Within r²SCAN, CaIn (Pm-3m) is found to have a width of the spectral range with hyperbolic behavior of 0.00 eV, an a* of 10, a b* value of 2, a lowest plasma energy E_p over electric-field directions of 6.38 eV, a solar absorptance α_s (flat surface) of 33 % and a −ε_1/ε_2 at 555 nm of 0.71. Within r²SCAN+rVV10, BaSb4Te2Th2 (I4/mmm, tetragonal) is found to have a theoretical density of 7.67 g/cm3, an energy relative to competing phases of 80 meV atom⁻¹, a cohesion energy of 4.57 eV/atom and a N(E_F) of 0.29 per eV per atom. K2O6UZr (Fm-3m, cubic) was studied in r²SCAN, where its ε(0) equals 26. rhombohedral Br3GeRb (R3m, rhombohedral) was studied in HSE, where its computed band gap equals 1.8 eV. Measurements on Br3GeRb (perovskite) find a band gap of 2.74 eV.